DFT results

Task: estimate the LDA result for TaWMoS6 (Cm) (+2% biaxial strain in the (001) plane).
Answer: near-Fermi-level density of states (DOS, window half-width ≈ 0.2 eV) 0.305 states/eV per atom